Formula & Symmetry & Method & Remark & Enthalpy of mixing ΔH$_{mix}$ from the P4/mmm end members NiPt and AlPt [meV/atom] \\
\hline
Al$_{3}$NiPt$_{4}$ & I4/mmm & LAK & doubtful: it includes the strain energy of another functional's geometry & -78.37 \\